Calculated properties

Task: estimate the transition-state theory on HSE06//r2SCAN+rVV10 with r2SCAN+rVV10's prefactor result for a single Co adatom on monolayer h-BN under 3% of biaxial tension (remark: the same calculation in r2SCAN+rVV10 missed its lab check on barriers; only a scale, as the barrier is under 3 kT).
Answer: per-path rate constant for hopping in the lowest-barrier direction at 25 °C 1.2e+12 s⁻¹, per-path rate constant for hopping in the lowest-barrier direction at 100 °C 1.5e+12 s⁻¹, per-path rate constant for hopping in the lowest-barrier direction at 250 °C 1.9e+12 s⁻¹ and per-path rate constant for hopping in the lowest-barrier direction at 400 °C 2.2e+12 s⁻¹

Q: What does transition-state theory on r2SCAN+rVV10 give for isolated Al(ads) on biaxially strained Cu(111) (ε = −3%, compressive) (remark: not checked against measurements; only a scale, as the barrier is under 3 kT)?
A: The per-path rate constant for hopping in the lowest-barrier direction at 25 °C is 4.8e+11 s⁻¹, the per-path rate constant for hopping in the lowest-barrier direction at 100 °C is 6.7e+11 s⁻¹, the per-path rate constant for hopping in the lowest-barrier direction at 250 °C is 9.8e+11 s⁻¹ and the per-path rate constant for hopping in the lowest-barrier direction at 400 °C is 1.2e+12 s⁻¹.

Q: What does transition-state theory on PBEsol with r2SCAN+rVV10's prefactor give for a single W adatom on the Ru(0001) surface whose outermost layer is one-quarter Cu (remark: not checked against measurements; the added element's arrangement is assumed)?
A: The per-path rate constant for hopping in the lowest-barrier direction at 25 °C is 2.9e-12 s⁻¹, the per-path rate constant for hopping in the lowest-barrier direction at 100 °C is 1.9e-07 s⁻¹, the per-path rate constant for hopping in the lowest-barrier direction at 250 °C is 0.059 s⁻¹ and the per-path rate constant for hopping in the lowest-barrier direction at 400 °C is 66 s⁻¹.

Q: What does transition-state theory on r2SCAN+rVV10 give for a single O adatom on a MoTe2 monolayer (remark: this method missed its lab check on barriers)?
A: The per-path rate constant for hopping in the lowest-barrier direction at 25 °C is 0.00041 s⁻¹, the per-path rate constant for hopping in the lowest-barrier direction at 100 °C is 0.64 s⁻¹, the per-path rate constant for hopping in the lowest-barrier direction at 250 °C is 2900 s⁻¹ and the per-path rate constant for hopping in the lowest-barrier direction at 400 °C is 310000 s⁻¹.